DFT results

With RPBE//r2SCAN+rVV10, we obtain for the reaction O-Cu(dmap)* + HCOOH → O-Cu(O2CH)* + Hdmap (co-reactant's ligand exchange; following O-H* + Cu(dmap)2 → O-Cu(dmap)* + Hdmap; the grafted Cu is bonded to one O and one OH of the surface; dmap = 1-dimethylamino-2-propoxo) on low-cristobalite SiO2(101) with 4.9 single silanol groups per square nanometre (surface cell area 1.63 nm²) (remark: r2SCAN+rVV10 missed its lab check on barriers; a barrierless path may exist; the reference surface relaxed to a lower form) an E_a from the adsorbed state of 0.16 eV and a ΔE‡ measured from the infinitely separated reactants of -0.19 eV.

Calculations on the etch step (*Si)SiCl3 + H2O(g) → *SiH + SiCl3(OH)(g) (H2O breaking the last Si-Si back bond; once the site has reacted with 2 Cl2) on Cl-Si(100) surface (2×1, 1 Cl on each dimer atom) (1.18 nm² supercell) with rev-vdW-DF2//r2SCAN+rVV10 (remark: r2SCAN+rVV10 missed its lab check on barriers; includes the strain of a crowded layer; the saddle covers only part of the step; the saddle may be that of another motion) yield an E_a (from the adsorbed state) of 0.52 eV, a transition-state energy minus the sum of the isolated reactant energies of 0.36 eV and an overall E_a (max. rise from any state to a later one, incl. desorption) of 0.52 eV.

With HSE06-D3(BJ)//r2SCAN+rVV10, we obtain for the reaction O-H* + O-SiCl3* → (O)2SiCl2* + HCl (later ligand exchange; following O-H* + SiCl4 → O-SiCl3* + HCl; the grafted Si is bonded to two O of the surface) on hydroxylated monoclinic HfO2(-111), with 2.3 terminal OH and 2.3 bridging OH per nm² (1.31 nm² cell) (remark: r2SCAN+rVV10 missed its lab check on barriers; other bonds change too; the forward barrier counts from a state in which a bond has already changed; the saddle may be that of another motion) an E_act, referenced to an intermediate of 1.30 eV and a barrier for the reverse step from an intermediate of 0.52 eV.

With r2SCAN+rVV10, we obtain for the etch step (*N)2(*NH)SiCl + HF(g) → (*N)2SiClF···*NH2 (HF adding across the Si-N back bond (to *NH)) on β-Si3N4(0001) with surface group densities of 6.0 nm⁻² for NH2 and 6.0 nm⁻² for NH (1.50 nm² supercell) (remark: this method missed its lab check on barriers; a higher saddle may lie on the way) an E_a (from the adsorbed state) of 1.56 eV.

With rev-vdW-DF2//r2SCAN+rVV10, we obtain for the etch step (*Ge)(*Si)GeF2 + HF(g) → (*Ge)GeF3 + *SiH (HF breaking the Ge-Si back bond; once the site has reacted with 1 HF) on Si0.5Ge0.5(100)-(2×1), with one H on each dimer atom (at the Ge that starts bonded to F at 1.75, F at 1.77, Si at 2.39 and Ge at 2.43 Å, whose 2.39 Å bond breaks, 1.22 nm² cell) (remark: r2SCAN+rVV10 missed its lab check on barriers; one random arrangement of the alloy) an E_a (from the adsorbed state) of 1.82 eV, a transition-state energy minus the sum of the isolated reactant energies of 1.44 eV and a backward barrier of 1.65 eV.